Compound & Symmetry & System & Functional & Remark & Result \\
\hline
bare AlN(10-10) & - & N atom (in C2H6N; bonded to 2 C, and to Al of the surface) of reacted HfCp(NMe2)3 (split into C9H17HfN2 (on Al and N) and C2H6N (on Al)), coverage 0.59 per nm² & PBEsol ΔSCF on r2SCAN+rVV10 geometries & its lab check passed, but had no case like this; other products may be lower & core-level N 1s binding energy (from the vacuum level of the adsorbate-free surface, calibrated to one measured line) 402.45 eV; core-level N 1s binding-energy shift (relative to the substrate's own line) 1.09 eV \\
hydroxylated (-111) surface of monoclinic HfO2 with 2.3 terminal and 2.3 bridging OH groups per nm² & - & Br atom (in Br3Si; bonded to Si) of reacted SiBr4 (split into Br3Si (on Hf and O) and Br (on Hf)), adsorbed at an areal density of 0.76/nm² & r2SCAN on r2SCAN+rVV10 geometries & other products may be lower & Bader charge of Br (ground state) -0.66 e; Bader charge of Br (with the core hole, counting its charge) 0.07 e; adsorbate's gain of Bader electrons with the core hole (which overstates the charge transfer) 0.17 \\
O-precovered Ru(0001) (0.25 ML, hcp sites, 2×2) & - & surface Ru atom (bonded to 9 Ru, and to Zn of the adsorbate; 1.2 Å below the adsorbate-free surface's top heavy atom) beside reacted ZnEt2 (split into C2H5Zn (on Ru) and C2H5 (on Ru)), adsorbed at an areal density of 0.57/nm² & r2SCAN ΔSCF on r2SCAN+rVV10 geometries & its lab check passed, but had no case like this; other products may be lower & core-level Ru 3d5/2 binding energy (from the Fermi level, calibrated to one measured line) 279.45 eV; core-level Ru 3d5/2 binding-energy shift (relative to the substrate's own line) -0.54 eV; initial-state part of the Ru 3d5/2 shift (relative to the substrate's own line) -0.46 eV; final-state (screening) part of the Ru 3d5/2 shift (relative to the substrate's own line) -0.08 eV \\
reaction Si3H8* → SiH3SiH2* + SiH3* on Si-terminated CoSi2(111) precovered with 3.4 (EtCp) per nm² & - & simulation cell of 1.49 nm² in the surface plane & r2SCAN+rVV10//rev-vdW-DF2 & the same calculation in rev-vdW-DF2 missed its lab check on clean surfaces' barriers; the layer has a lower arrangement that the search missed; only an estimate, as no saddle converged & activation barrier from the adsorbed reactant 3.13 eV; energy of the transition state relative to the gas-phase reactant 2.70 eV \\
α-alumina & No. 167 & Si–Y complex (Si_Al–Y_Al), charge 0, spin 1/2, about C3 symmetry, nucleus: Si with 3 O at 1.71 Å, part of the defect and with the most spin & HSE06 hybrid DFT & this charge is never the stable one; the isotropic part lacks core polarization & isotropic ²⁹Si hyperfine coupling a -1873 MHz; axial ²⁹Si hyperfine coupling b (A∥ = a + 2b) -50.1 MHz \\
p(2×2) asymmetric-dimer reconstruction of clean Ge(100) & - & surface Ge atom (bonded to 3 Ge, and to P of the adsorbate; 0.7 Å below the adsorbate-free surface's top heavy atom) beside intact adsorbed PH3, adsorbed at an areal density of 0.78/nm² & PBEsol ΔSCF on r2SCAN+rVV10 geometries & its lab check passed, but had no case like this; a 3p hole stands in for the 3d one & core-level Ge 3d5/2 binding energy (from the vacuum level of the adsorbate-free surface, calibrated to one measured line) 34.13 eV; core-level Ge 3d5/2 binding-energy shift (relative to the substrate's own line) 0.30 eV \\
the aqueous conversion of [MoO2(C2HO4)2(C2O4)]²⁻ (distorted octahedral, singlet, ligand bound by 4 carboxyl O, protonated at carboxyl O ×2) to [MoO(C2O4)3]²⁻ (pentagonal bipyramidal, singlet, ligand bound by 6 carboxyl O) & - & balanced by liquid water; ligand, in any protonation state: oxalate & PBE0-D3(BJ)/SMD//B3LYP-D4 with no outer waters & not checked against measurements & standard Gibbs energy change at 25 °C 14.0 kJ/mol \\
amorphous In-Ga oxide (In:Ga = 1:2) & - & O atom (of a hydroxyl; neighbours Ga at 2.03 Å (which has 5 O), Ga at 2.03 Å (5 O), In at 2.15 Å (6 O); H at 0.971 Å; 0.97 Å from the defect) at an O vacancy holding two H (charge +2; as one H on metal and a hydroxyl; the missing O was bonded to 2 In and 1 Ga; nearest metals Ga at 1.9 Å, In at 2.7 Å, Ga at 3.0 Å, Ga at 3.2 Å and In at 3.4 Å) & r2SCAN meta-GGA & such values missed their lab check; a learned potential made the glass & quadrupole coupling C_Q of ¹⁷O -6.37 MHz; field-gradient asymmetry η 0.39 \\
vacancy-compensated Pr-doped Hf0.5Zr0.5O2 (monoclinic, P21/c) with 6.25% Pr on cation sites and 1.56% vacancies on O sites & - & no applied stress, one SQS realization with cell contents Hf15Zr15Pr2O63 & HSE06 hybrid DFT & - & mean static permittivity (at fixed strain) 18.5; lowest principal static permittivity (at fixed strain) 15.7; middle principal static permittivity (at fixed strain) 19.0; highest principal static permittivity (at fixed strain) 20.7 \\
Mg3CdTe4 & P-43m & La on Mg's site, an ordered alloy & HSE06 hybrid DFT & this charge state isn't settled & distance from the La atom to its nearest neighbour, Te (charge +1) 3.08 Å; displacement of the La atom from the lattice site (charge +1) 0.03 Å; distance from the La atom to its nearest neighbour, Te (charge -1) 3.09 Å; displacement of the La atom from the lattice site (charge -1) 0.26 Å \\
N on O's site with added F near the interface of amorphous SiO2 on amorphous InGaZnO4 & - & 3.0 Å into the amorphous InGaZnO4 from interface 1 & HISS & one site in one model; one charge is only metastable; the glass itself may hold the carrier; includes a wider rearrangement of the stack; an unsure charge correction; its depth differs with its charge; the same calculation in HSE06 missed its lab check & transition level above valence band of amorphous InGaZnO4 (+5/+4) -0.71 eV; transition level above valence band of amorphous InGaZnO4 (+4/+3) 3.99 eV \\
wurtzite GaN & P63mc & Mn on Ga's site next to interstitial H, charge 0, spin 5/2, about C3v symmetry, nucleus: H with 1 N at 1.01 Å and 1 Mn at 1.90 Å, part of the defect, 1.9 Å from the atom with the most spin & HSE06 hybrid DFT & - & isotropic ¹H hyperfine coupling a -5.55 MHz; axial ¹H hyperfine coupling b (A∥ = a + 2b) 12.7 MHz; net spin on the atom (in its Voronoi cell) 0.114 electrons; net s spin on the atom (in its PAW sphere) -0.006 electrons; net p spin on the atom (in its PAW sphere) 0.010 electrons \\
splitting of surface-bound Ta(CH3O)5(NH3) into surface-bound Ta(CH3O)5 and NH3 on the nitrogen-terminated (10-11) face of the epsilon phase of TaN & - & - & harmonic transition-state theory on r2SCAN+rVV10//rev-vdW-DF2 & the same calculation in rev-vdW-DF2 missed its lab check on barriers & log10 of the forward rate constant in s⁻¹ (200 °C) 12.1; log10 of the forward rate constant in s⁻¹ (300 °C) 12.4; log10 of the forward rate constant in s⁻¹ (400 °C) 12.7; log10 of the backward rate constant in s⁻¹ (300 °C, per site at unit coverages) -0.7 \\
pre-reaction complex of the gas-phase protolysis MoO2Br2 + CH3SH → MoO2(CH3S)Br + HBr & - & singlet spin state & PW6B95-D3(BJ)//ωB97X-D3(BJ) & not checked against measurements & enthalpy at 298 K relative to the separated reactants -31.4 kJ/mol \\
gas-phase reaction RuCp2 + Si(OH)(OSiH3)3 → RuCp(OH) + Si(OSiH3)3(cyclo[CHCHCHCHCH]) & - & second reactant: a molecular model of a lone silanol; surface modeled: silica & transition-state theory with Eckart tunneling on PW6B95-D3(BJ)//ωB97X-D3(BJ) & not checked against measurements; another of the model's groups binds in the highest saddle, which may lie too low & log10 of the rate constant in cm³ molecule⁻¹ s⁻¹ (100 °C, high-pressure limit) -57.8; log10 of the rate constant in cm³ molecule⁻¹ s⁻¹ (200 °C, high-pressure limit) -48.0; log10 of the rate constant in cm³ molecule⁻¹ s⁻¹ (300 °C, high-pressure limit) -42.4; log10 of the rate constant in cm³ molecule⁻¹ s⁻¹ (400 °C, high-pressure limit) -38.6 \\
monoclinic zirconia & No. 14 & Sn substituting for Zr (Sn_Zr), spin magnetic moments of 1 and 0 μB in charge states +1 and 0, respectively & DD-r2SCAN & the host itself traps this carrier about as well & transition level above valence band (+1/0) 0.69 eV; transition level below conduction band (+1/0) 5.32 eV \\